Calculations on the gas-phase dissociative ionization e⁻ + MoO(NMe2) → MoO + NMe2⁺ + 2 e⁻ with B2GP-PLYP-D3(BJ)//ωB97X-D3(BJ) (remark: not checked against measurements; a ground state's spin is unsure; the ion is taken intact, though it has a lower isomer) yield a thermochemical threshold energy at 0 K of 12.59 eV. Calculations on the gas-phase dissociative ionization e⁻ + Ir(hfac)(CO) → Ir(CO) + hfac⁺ (rearranged) + 2 e⁻ (hfac: hexafluoroacetylacetonato) with r2SCAN-D4//ωB97X-D3(BJ) (remark: not checked against measurements) yield a thermochemical threshold energy at 0 K of 13.96 eV. Calculations on the gas-phase EI fragmentation Mg(O₂CH) + e⁻ → [O₂CH]⁺ (rearrangement ion) + Mg + 2e⁻ with B2GP-PLYP-D3(BJ)//ωB97X-D3(BJ) (remark: not checked against measurements) yield a thermochemical threshold energy at 0 K of 11.23 eV. With CCSD(T)//ωB97X-D3(BJ), we obtain for dissociative electron capture by Rh(NH₂) to form Rh + NH₂⁻ in the gas phase (remark: not checked against measurements; a ground state's spin is unsure; an atom's spin-orbit lowering may be too small) a thermochemical threshold energy at 0 K of 1.82 eV. With r2SCAN-D4//ωB97X-D3(BJ), we obtain for the EI fragmentation FeBr₂(CO)₄ + e⁻ → [CO]⁺ + FeBr₂(CO)₃ + 2e⁻ (gas phase) (remark: not checked against measurements; a ground state's spin is unsure) a thermochemical threshold energy at 0 K of 15.73 eV. Calculations on the gas-phase dissociative electron attachment e⁻ + NbMe2 → NbMe⁻ + CH3 with PBE0-D3(BJ)//ωB97X-D3(BJ) (remark: not checked against measurements; a ground state's spin is unsure) yield a thermochemical threshold energy at 0 K of 2.24 eV. Calculations on the gas-phase dissociative electron attachment e⁻ + isoprene → CH2CHC(CH2)2⁻ + H (parent molecule: 2-methyl-1,3-butadiene) with PBE0-D3(BJ)//ωB97X-D3(BJ) (remark: not checked against measurements) yield a thermochemical threshold energy at 0 K of 3.08 eV. Calculations on the gas-phase dissociative electron attachment e⁻ + Ru(allyl)Br(CO)2 → Ru(allyl)(CO)2⁻ + Br with B2GP-PLYP-D3(BJ)//ωB97X-D3(BJ) (remark: not checked against measurements) yield a thermochemical threshold energy at 0 K of 0.50 eV. Calculations on ion-pair production in the gas phase (e + GaF₃(CO) → CO⁺ + GaF₃⁻ + e) with r2SCAN-D4//ωB97X-D3(BJ) (remark: not checked against measurements) yield a thermochemical threshold energy at 0 K of 12.44 eV. With CCSD(T)//ωB97X-D3(BJ), we obtain for the gas-phase dissociative ionization e⁻ + LiCp → Li⁺ + Cp + 2 e⁻ (remark: not checked against measurements) a thermochemical threshold energy at 0 K of 9.07 eV. Calculations on the gas-phase EI fragmentation SnO₂ + e⁻ → [SnO]⁺ + O + 2e⁻ with PBE0-D3(BJ)//ωB97X-D3(BJ) (remark: not checked against measurements) yield a thermochemical threshold energy at 0 K of 11.78 eV. Calculations on the gas-phase dissociative electron attachment e⁻ + Ge(OH)3 → Ge(OH)2⁻ + OH with ωB97M-V//ωB97X-D3(BJ) (remark: not checked against measurements) yield a thermochemical threshold energy at 0 K of 1.95 eV. Calculations on the gas-phase dissociative electron attachment e⁻ + P(NMe2) → P⁻ + NMe2 with B2GP-PLYP-D3(BJ)//ωB97X-D3(BJ) (remark: not checked against measurements) yield a thermochemical threshold energy at 0 K of 2.12 eV. Calculations on the gas-phase dissociative electron attachment e⁻ + ZrMeF2 → ZrMeF + F⁻ with PBE0-D3(BJ)//ωB97X-D3(BJ) (remark: not checked against measurements; a ground state's spin is unsure) yield a thermochemical threshold energy at 0 K of 3.57 eV. With ωB97M-V//ωB97X-D3(BJ), we obtain for the gas-phase dissociative electron attachment e⁻ + AlMe2(CF3) → AlMe(CF3)⁻ + CH3 (remark: not checked against measurements) a thermochemical threshold energy at 0 K of 1.88 eV. Calculations on the gas-phase electron-impact dissociative ionization As(CF₃) + e⁻ → As⁺ + CF₃ + 2e⁻ with r2SCAN-D4//ωB97X-D3(BJ) (remark: not checked against measurements; an atom's spin-orbit lowering may be too small) yield a thermochemical threshold energy at 0 K of 12.25 eV. With CCSD(T)//ωB97X-D3(BJ), we obtain for Br atom elimination from MoOBr₂ upon gas-phase electron capture to leave the MoOBr⁻ anion (remark: not checked against measurements; some of this molecule's thresholds have a large triples correction; a ground state's spin is unsure) a thermochemical threshold energy at 0 K of 2.21 eV. With PBE0-D3(BJ)//ωB97X-D3(BJ), we obtain for the gas-phase dissociative electron attachment e⁻ + InMe2(NCO) → InMe(NCO)⁻ + CH3 (remark: not checked against measurements) a thermochemical threshold energy at 0 K of 0.45 eV. With PBE0-D3(BJ)//ωB97X-D3(BJ), we obtain for the electron-induced loss of a singly charged fluorine cation from gas-phase PF₃ leaving neutral PF₂ and 2 free electrons (remark: not checked against measurements) a thermochemical threshold energy at 0 K of 22.85 eV. With r2SCAN-D4//ωB97X-D3(BJ), we obtain for the gas-phase EI fragmentation AlH₂F + e⁻ → [AlHF]⁺ + H + 2e⁻ (remark: not checked against measurements) a thermochemical threshold energy at 0 K of 11.31 eV. Calculations on the gas-phase dissociative ionization e⁻ + BH(OMe) → B(OMe)⁺ + H + 2 e⁻ with ωB97M-V//ωB97X-D3(BJ) (remark: not checked against measurements) yield a thermochemical threshold energy at 0 K of 11.28 eV. With ωB97M-V//ωB97X-D3(BJ), we obtain for the gas-phase dissociative electron attachment e⁻ + SiF3(StBu) → SiF3 + StBu⁻ (remark: not checked against measurements) a thermochemical threshold energy at 0 K of 2.10 eV. Calculations on the gas-phase ion-pair formation e⁻ + GaMe2(OH2) → GaMe2⁻ + H2O⁺ + e⁻ with PBE0-D3(BJ)//ωB97X-D3(BJ) (remark: not checked against measurements) yield a thermochemical threshold energy at 0 K of 11.80 eV. Calculations on the H⁻ + Ru(CO)₃⁺ ion-pair channel of gas-phase RuH(CO)₃ under electron impact with B2GP-PLYP-D3(BJ)//ωB97X-D3(BJ) (remark: not checked against measurements) yield a thermochemical threshold energy at 0 K of 9.61 eV.